First-principles data

compound & space group & case & method & result \\
\hline
Hf3Pd2Sn3 & P-62m & - & DFT-HSE06 & theoretical band gap 0.00 eV \\
Nb6Fe7 & R-3m & at 8 GPa & DFT-PBEsol & volumetric strain -3.463 % \\